PBEsol ΔSCF on r2SCAN+rVV10 geometries run on clean bixbyite In₂O₃(111) surface, surface In atom (bonded to 4 O, and to 2 F of the adsorbate; 1.0 Å below the adsorbate-free surface's top heavy atom) beside reacted WF6 (split into F5W (on In and O) and F (on In)), θ = 0.56 nm⁻² (remark: its lab check passed, but had no case like this; its calibration, in a metal, may not carry over; other products may be lower) finished: In 3d5/2 binding energy (referenced to the vacuum level of the adsorbate-free surface, calibrated to one measured line) = 449.70 eV
HSE06 ΔSCF on r2SCAN+rVV10 geometries run on clean InP(110) surface, surface In atom (bonded to 3 P, and to Cl of the adsorbate; 0.3 Å below the adsorbate-free surface's top heavy atom) beside reacted SiHCl3 (split into Cl2HSi (on P) and Cl (on In)), θ = 0.68 nm⁻² (remark: its lab check passed, but had no case like this; its calibration, in a metal, may not carry over; other products may be lower) finished: In 3d5/2 binding energy (referenced to the vacuum level of the adsorbate-free surface, calibrated to one measured line) = 449.28 eV